Simulation summary

LDA run on InGa2Al2Sb5 (space group Imm2) finished: average electron effective mass = 0.04 m_0
mBEEF run on InAlSe2 (space group Cc) (remark: doubtful) finished: average electron effective mass = 0.35 m_0
PBEsol run on Na2LiI3Br6 (space group C2/m) finished: average electron effective mass = 0.36 m_0
MS2 run on Cs3SO4F (space group P-43m) finished: average electron effective mass = 0.47 m_0
r2SCAN run on CaIn2Se4 (space group I422) finished: average electron effective mass = 0.22 m_0
revTPSS run on Mg4SnS4Te (space group R3m) (remark: doubtful) finished: average electron effective mass = 1.10 m_0
rVV10 run on Pb2Sn3HgS6 (space group Cm) finished: average electron effective mass = 0.23 m_0
PBEsol run on Pb3Sc4O9 (space group R-3) (remark: doubtful) finished: average electron effective mass = 0.41 m_0
SOGGA run on Sr2Sn4TeS5 (space group C2) (remark: doubtful) finished: average electron effective mass = 0.45 m_0
PBEsol run on SnSi5C6 (space group P31m) finished: average electron effective mass = 0.39 m_0
WC run on GaSbO4 (space group F-43m) finished: average electron effective mass = 0.25 m_0
PBEsol+D3(BJ) run on Zn2Al2Se5 (space group P-3m1) (remark: doubtful: the gap is so narrow that the bands may be inverted) finished: average electron effective mass = 0.26 m_0
r2SCAN run on Au2GeSe3 (space group Cc) (remark: doubtful) finished: average electron effective mass = 1.11 m_0
PBEsol run on BaCaCdSb2 (space group Cmc21) (remark: doubtful: the gap is so narrow that the bands may be inverted) finished: average electron effective mass = 0.27 m_0
PBEsol run on K2Li2TiTe4 (space group C222) (remark: doubtful) finished: average electron effective mass = 1.23 m_0
PBEsol run on BaCa8AsP5 (space group P1) (remark: doubtful) finished: average electron effective mass = 0.72 m_0
TASK run on InPS3 (space group Cmc21) finished: average electron effective mass = 0.37 m_0
PBEsol run on PbAsO2I (space group Cmcm) (remark: doubtful: two programs disagree under PBEsol) finished: average electron effective mass = 0.29 m_0
r2SCAN run on CuAgCdSiSe2Te2 (space group P1) finished: average electron effective mass = 0.10 m_0
HSE06 run on LuInV2O8 (space group I-4m2) finished: average electron effective mass = 1.93 m_0
HISS run on RbLiTeCl6 (space group P312) finished: average electron effective mass = 1.59 m_0
HISS+SOC run on Cd3HgZn2Te6 (space group P3m1) finished: average electron effective mass = 0.09 m_0
BLYP run on CsRbH4As2 (space group Pm) finished: average electron effective mass = 0.33 m_0
mBEEF run on AlGa3P2Bi2 (space group C2) (remark: doubtful: the gap is so narrow that the bands may be inverted) finished: average electron effective mass = 0.03 m_0
r2SCAN run on CaAg2SiSe2S2 (space group C2) finished: average electron effective mass = 0.25 m_0
PBEsol run on CdZn3Se2STe (space group Cm) (remark: doubtful: the gap is so narrow that the bands may be inverted) finished: average electron effective mass = 0.08 m_0
r2SCAN run on CdPbSSe (space group R3m) finished: average electron effective mass = 0.67 m_0
TASK run on Li2PbSe2 (space group P-3m1) (remark: doubtful) finished: average electron effective mass = 0.34 m_0
PBEsol run on Au2MnGeS4 (space group I-4) (remark: doubtful: the gap is so narrow that the bands may be inverted) finished: average electron effective mass = 0.08 m_0
TASK run on TiSi3C4 (space group P-4m2) finished: average electron effective mass = 0.34 m_0
PBEsol run on HgMg3S2Te2 (space group R3m) (remark: doubtful: the gap is so narrow that the bands may be inverted) finished: average electron effective mass = 0.07 m_0
HSE06 run on LiBaScAs2 (space group I-4m2) finished: average electron effective mass = 0.38 m_0